Computed values

[PBEsol on r²SCAN geometries] H-terminated Si(111) with 7.8 H per nm² replaced by F, one impact of a neutral 25 eV Ar atom, 0° incidence (along the normal), aimed 0.1 Å from the top Si atom, passing an F 1.6 Å above the top at 0.10 Å and an Si at the top at 0.10 Å, slab temperature 0 K, at the time the force on the projectile peaks (remark: not checked against measurements; one trajectory, not a mean): potential energy (relative to the slab at rest and the projectile far away) = 11.82 eV
[DFT (PBEsol)] Nb at the Cu(111)/TaN(0001) coincidence interface with Ta-terminated WC-type TaN, 1 solute per 0.66 nm², 4:3 surface unit cell match, twist angle 30°, TaN strain -0.6% and -0.6% (remark: the same calculation in r2SCAN missed its lab check; an idealized interface, with no sites tried inside the TaN; the conductor would break within itself first): Rice-Wang change in the work of separation per solute atom (negative if embrittling) (solute on the Cu fracture surface) = 0.61 eV
[harmonic transition-state theory on r²SCAN+rVV10//rev-vdW-DF2] the reaction cyclo[CCHCH2CHCHCHCHCH]* + O* → cyclo[CCCH2CHCHCHCHCH]* + OH* on Rh(100) (remark: the same calculation in rev-vdW-DF2 missed its lab check on barriers): log10 of the forward rate constant in s⁻¹ (200 °C, per site at unit coverages) = 0.3, log10 of the forward rate constant in s⁻¹ (300 °C, per site at unit coverages) = 2.4, log10 of the forward rate constant in s⁻¹ (400 °C, per site at unit coverages) = 3.9, log10 of the backward rate constant in s⁻¹ (300 °C, per site at unit coverages) = 1.1
[r²SCAN with a full core hole] In-Ga-Zn oxide (amorphous, 1:2:1 metal atomic ratio), O atom (neighbours Ga at 1.80 Å (which has 4 O), Zn at 1.89 Å (4 O), In at 2.05 Å (5 O)), defect-free, quenched sample 5, rearranged to a lower-energy structure, broadened by 1 eV, energy axis aligned to the experimental ZnO peak (remark: not checked against measurements; a learned potential made the glass): peak cross-section of the O K-edge absorption (1st of 2 peaks) = 0.85 Mb, peak cross-section of the O K-edge absorption (2nd of 2 peaks) = 0.79 Mb
[ωB97M-V/SMD//B3LYP-D4] Si–N bond-breaking reaction of Si(NHSiH3)2(NH2)-NH2 (a cluster representing silicon nitride) with F⁻ and NH4⁺ in water, with 3 extra water molecules treated explicitly, 1 mol L⁻¹ preassembled etchant, via an associative pathway (remark: this method missed its lab check): electronic energy of the reactant complex relative to the separated reactants = -42.8 kJ/mol, electronic energy of the first transition state relative to the separated reactants (Si-F forms) = -21.5 kJ/mol, electronic energy of the first intermediate relative to the separated reactants (adduct) = -84.3 kJ/mol, electronic energy of the second intermediate relative to the separated reactants (adduct) = -87.9 kJ/mol, electronic energy of the second transition state relative to the separated reactants (Si-N breaks) = -51.7 kJ/mol, electronic energy of the product complex relative to the separated reactants = -122.2 kJ/mol
[LAK on r²SCAN geometries] In-Ga-O in the amorphous phase (In:Ga at. ratio 1:5), O atom (bonded to 2 In and 1 Ga at 1.82 to 2.08 Å), quenched structure 5, no defects (remark: such values missed their lab check; a learned potential made the glass): quadrupole coupling C_Q of ¹⁷O = 4.50 MHz
[rev-vdW-DF2] near-surface H out-diffusion in Mo(100), H areal density 1.3 nm⁻², from the energetically preferred site 2.15–4.3 Å below the surface to that in the top 2.15 Å (remark: this method missed its lab check): overall barrier (without zero-point energy) = 0.38 eV, zero-point correction to the barrier = -0.04 eV, rate prefactor (300 °C) = 1.1e+13 s⁻¹
[r2SCAN meta-GGA] 2H-MoS2, C(S)–V(S) pair, 2H polytype, at the measured lattice, charge -1, Cs but nearly C3v symmetry, atom: the defect's C, with 3 Mo as neighbours: single-atom (Einstein) wavenumber (stiffest axis, with all other atoms held) = 709 cm-1, single-atom (Einstein) wavenumber (middle axis, with all other atoms held) = 696 cm-1, single-atom (Einstein) wavenumber (softest axis, with all other atoms held) = 478 cm-1
[ωB97X-D3(BJ)] gaseous W(CO)4(py)⁺, doublet, cation of: tetracarbonyl(pyridine)tungsten: largest C-W-N angle = 146 degrees
[r²SCAN on HSE06 geometries] zircon-type ZrSiO4, H(i)–H(i) pair, charge +1, spin 1/2, about C1 symmetry, nucleus: O with 1 H at 0.99 Å, 1 Si at 1.69 Å and 2 Zr at 2.30 to 2.59 Å, 2.3 Å from the atom with the most spin (remark: this charge is never the stable one; in a test radical the isotropic part was over 25% off the all-electron value): isotropic ¹⁷O hyperfine coupling a = 0.10 MHz, axial ¹⁷O hyperfine coupling b (A∥ = a + 2b) = -1.12 MHz
[r²SCAN+rVV10] Ge(111):H (1 H per top Ge), etch step (*Ge)SiBr3 + H2O(g) → *GeH + SiBr3(OH)(g) (H2O breaking the last Si-Ge back bond), 1.25 nm² surface cell (remark: not checked against measurements): adsorption energy before reaction (negative if bound) = -0.23 eV, reaction energy (from the separated reactants to the separated products) = -0.38 eV, reaction energy (from the separated reactants to the adsorbed products, before desorption) = -0.70 eV, desorption energy of the gaseous product = 0.32 eV
[RPBE//r²SCAN+rVV10] anatase TiO2(001) surface hydroxylated with 4.7 singly coordinated (terminal) OH per nm², reaction O-H* + Ti(OMe)4 → O-Ti(OMe)3* + MeOH (first ligand exchange), 1.28 nm² surface cell (remark: r2SCAN+rVV10 missed its lab check on barriers; a higher saddle may lie on the way): activation barrier (from the adsorbed state) = 0.37 eV, transition-state energy (relative to the separated reactants) = 0.81 eV, reverse barrier (from the adsorbed products) = 0.02 eV, overall barrier (largest rise from any state to a later one, desorption included) = 0.81 eV